Calculations on Ag substituting for Hf in CdI2-type hafnium(IV) sulfide with DD-RSH-CAM yield a dNN(Ag–S) at q = -2 of 2.57 Å, an off-center distance of the Ag dopant, charge state -2 of 0.00 Å, a dNN(Ag–S) at q = -3 of 2.72 Å and an off-center distance of the Ag dopant, charge state -3 of 0.02 Å.